Formula	Space group	System	Method	Remark	Result
near-interfacial O_i defect in an a-Al₂O₃/a-InGaZn₄O₇ stack	-	4.4 Å into the amorphous Al2O3 from interface 1, bonded to 3 Al at charge +2, bonded to 4 Al at charge -2, Fermi level at the VBM of amorphous InGaZn4O7, against O2 molecules	HISS	one site in one model; the defect moves or rebonds away from this site; not checked against measurements	E_form(q = 0) 0.82 eV
CH₃CH₂O adsorbed on Ru(0001) already carrying 11.8 F adatoms per square nanometre	-	in-plane cell area 1.02 nm²	RPBE//rev-vdW-DF2	the same calculation in rev-vdW-DF2 missed its lab check on clean surfaces	formation energy relative to CH₄(g), H₂O(g) and H₂(g) 2.71 eV; change in adsorbate binding energy from the clean surface (positive = weakened, negative = strengthened) 0.87 eV
H atom in an interstitial position near the boundary between orthorhombic Hf₀.₅Zr₀.₅O₂(100) and amorphous Al₂O₃	-	6.5 Å into the orthorhombic Hf0.5Zr0.5O2 from interface 1, bonded to 1 O at charge +1, bonded to 1 Hf + 1 Zr at charge -1, Fermi level at the VBM of orthorhombic Hf0.5Zr0.5O2, against H2 molecules	HISS	one site in one model; the H stays a proton, with its electrons on the stack's own atoms; not checked against measurements	E_form(q = 0) 2.68 eV
CH₃C(CH)NH₂* on Co/Si-terminated CoSi₂(110)	-	-	optB88-vdW//rev-vdW-DF2	the same calculation in rev-vdW-DF2 missed its lab check	formation energy relative to CH₄(g), NH₃(g) and H₂(g) 2.00 eV
O interstitial near the Al₂O₃/GaN(0001) interface	-	2.2 Å into the GaN from interface 1, the Ga face, (0001), of GaN against Al2O3, bonded to 4 Ga at charge +2, bonded to 3 Ga at charge -2, Fermi level at the VBM of GaN, against O2 molecules	HISS	one site in one model; not checked against measurements	E_form(q = 0) 1.17 eV; E_form(q = -1) 5.05 eV
substitutional fluorine impurity (F_O) in amorphous In-Ga-Zn-O of composition In:Ga:Zn = 2:1:2	-	O site originally coordinated by two Ga (1.78, 1.91 Å) and one In (2.15 Å), Fermi level at the CBM, referenced to ½F₂ and ½O₂	HSE06 (relaxed in HSE06)	a learned potential made the glass; not checked against measurements; one site in one model; the glass itself moved as HSE06 relaxed it	E_form, charge state +1 -1.24 eV
carbon at an interstitial site near the interface of nitrided SiO₂ with the polar basal faces of 4H-SiC	-	5.9 Å into the 4H-SiC from interface 1, the Si face, (0001), of 4H-SiC against nitrided SiO2, bonded to 1 C + 2 Si at charge +2, bonded to 1 C + 3 Si at charge -2, Fermi level at the VBM of 4H-SiC, against graphite	HISS	one site in one model; not checked against measurements	E_form(q = +2) 3.66 eV; E_form(q = +1) 4.75 eV; E_form(q = 0) 6.57 eV
CH₃CH₂C adsorbate on D0₂₃-type ZrAl₃(110), Al termination	-	-	optB88-vdW//rev-vdW-DF2	the same calculation in rev-vdW-DF2 missed its lab check	ΔE_form (ref. CH₄(g) and H₂(g)) 2.39 eV
SiH₃ adsorbed on Ni/Si-terminated NiSi(111) precovered with 1.9 Me-amd per nm²	-	1.54 nm² cell, Me-amd: N,N'-dimethylacetamidinate	optB88-vdW//rev-vdW-DF2	the same calculation in rev-vdW-DF2 missed its lab check on clean surfaces; the layer rearranges into a higher form than its reference, and a lower one may exist; the search may have missed a lower arrangement of the layer	ΔE_form (ref. SiH₄(g) and H₂(g)) -0.71 eV
CH3C(CH2)CH2 adsorbed on Al/Ru-terminated RuAl(110)	-	-	r2SCAN+rVV10//rev-vdW-DF2	the same calculation in rev-vdW-DF2 missed its lab check; the slab's lower magnetic state isn't used	ΔE_form (ref. CH₄(g) and H₂(g)) 2.43 eV
atomic N adsorbed on Rh(111) precovered with 2.5 Me-amd per nm²	-	1.57 nm² cell, Me-amd: N,N'-dimethylacetamidinate	rev-vdW-DF2	this method missed its lab check on clean surfaces	ΔE_form (ref. NH₃(g) and H₂(g)) 0.33 eV
Si/Ti-terminated Ti₅Si₃(0001) with adsorbed cyclo-CCCCHCHCH	-	-	optB88-vdW//rev-vdW-DF2	the same calculation in rev-vdW-DF2 missed its lab check; the program warned about an electronic state	ΔE_form (ref. CH₄(g) and H₂(g)) 5.45 eV
TiSi₂	Cmcm	neutral Ti vacancy (V_Ti)	RPBE on r2SCAN geometries	not checked against measurements	defect formation energy with the Ti chemical potential set to bulk Ti 2.59 eV
substitutional gallium (Ga_Al) near the interface in an amorphous Al₂O₃-on-InGaZnO₄ stack, both layers amorphous	-	1.3 Å into the amorphous Al2O3 from interface 2, at a site bonded to 4 O, Fermi level at the VBM of amorphous InGaZnO4, against α-Ga and fcc Al	DFT-r2SCAN	one site in one model; not checked against measurements	E_form(q = 0) 3.00 eV
atomic O adsorbed on Al/Rh-terminated RhAl(110) precovered with 5.9 Al(CH3) per nm²	-	1.01 nm² cell	RPBE//rev-vdW-DF2	the same calculation in rev-vdW-DF2 missed its lab check on clean surfaces; an adsorbed state may be short-lived	ΔE_form (ref. H₂O(g) and H₂(g)) 1.15 eV; change in adsorbate binding energy from the clean surface (positive = weakened, negative = strengthened) 1.28 eV
Rh(PF3) adsorbed on Si-terminated MnP-type RhSi(011) (axes b < a < c) precovered with 12.6 Si per nm²	-	1.58 nm² cell	r2SCAN+rVV10//rev-vdW-DF2	the same calculation in rev-vdW-DF2 missed its lab check on clean surfaces; the search may have missed a lower arrangement of the layer	formation energy relative to Rh(s), HF(g), PH₃(g) and H₂(g) -4.31 eV; change in adsorbate binding energy from the clean surface (positive = weakened, negative = strengthened) -1.47 eV
O vacancy near the interface of amorphous Al₂O₃ on bixbyite In₂O₃(001)	-	5.1 Å into the amorphous Al2O3 from interface 2, at a site bonded to 3 Al, Fermi level at the VBM of bixbyite In2O3, against O2 molecules	DFT-r2SCAN	one site in one model; a nearby site is lower; a lower state of another sort isn't counted; the defect moves or rebonds away from this site; a lower structure may be missing; not checked against measurements	E_form(q = +2) 0.36 eV
S_O near the amorphous HfO₂/MoS₂ monolayer heterointerface	-	1.4 Å into the amorphous HfO2 from interface 2, at a site bonded to 4 Hf, Fermi level at the VBM of monolayer MoS2, against orthorhombic S8 and O2 molecules	HSE06+D3(BJ)	one site in one model; includes a wider rearrangement of the stack; not converged with the cell's size; not checked against measurements	E_form(q = +2) 0.72 eV
near-interface H interstitial in HfO₂/Si(001)	-	0.2 Å into the Si from interface 1, the upper (001) face of Si against HfO2, bonded to 1 O at charge +1, bonded to 2 Hf at charge -1, Fermi level at the VBM of Si, against H2 molecules	DFT-r2SCAN	one site in one model; its depth differs with its charge; not checked against measurements	E_form(q = +1) -0.81 eV; E_form(q = -1) 1.38 eV
C₂H₅ adsorbed on Ir(111) already carrying 7.8 Cl adatoms per square nanometre	-	in-plane cell area 1.03 nm²	optB88-vdW//rev-vdW-DF2	the same calculation in rev-vdW-DF2 missed its lab check on clean surfaces; the layer rearranges into a higher form than its reference, and a lower one may exist; the search may have missed a lower arrangement of the layer	ΔE_form (ref. CH₄(g) and H₂(g)) 1.51 eV; change in adsorbate binding energy from the clean surface (positive = weakened, negative = strengthened) 0.76 eV
HCO* on CO-precovered Mo(321), 9.0 CO nm⁻²	-	in-plane cell area 1.11 nm²	RPBE//rev-vdW-DF2	the same calculation in rev-vdW-DF2 missed its lab check on clean surfaces; the layer rearranges into a higher form than its reference, and a lower one may exist; the layer has a lower arrangement that the search missed; the search may have missed a lower arrangement of the layer	formation energy relative to CH₄(g), H₂O(g) and H₂(g) 1.52 eV; change in adsorbate binding energy from the clean surface (positive = weakened, negative = strengthened) 0.63 eV
an O vacancy near the interface of HfSiO4 on Si(001)	-	2.7 Å into the amorphous HfSiO4 from interface 1, the upper (001) face of Si against HfSiO4, at a site bonded to 2 Hf + 1 Si, Fermi level at the VBM of Si, against O2 molecules	DFT-HSE06	one site in one model; includes a wider rearrangement of the stack; not checked against measurements	E_form(q = +1) 5.95 eV
interstitial O near the interface of amorphous Al2O3 on amorphous InGa3Zn2O8	-	1.9 Å into the amorphous InGa3Zn2O8 from interface 1, bonded to 2 Ga + 1 Zn at charge +1, bonded to 1 Ga + 1 In + 1 Zn at charge -2, Fermi level at the VBM of amorphous InGa3Zn2O8, against O2 molecules	HISS	one site in one model; its depth differs with its charge; not checked against measurements	E_form(q = -1) 4.08 eV
a-In-Ga-O (In:Ga = 3:1) containing an O_i defect	-	site hosting a peroxo group at defect charge 0, one O neighboring Ga at 2.04 Å and In at 2.14 Å, its partner three In at 2.16, 2.32 and 2.40 Å, Fermi level at the bottom of the conduction band, with respect to 1/2 O₂	HSE06 (relaxed in HSE06)	a learned potential made the glass; not checked against measurements, and a related check on crystals missed; one site in one model; includes a lasting rearrangement of the glass	E_form, charge state -1 0.96 eV; E_form, charge state -2 -0.11 eV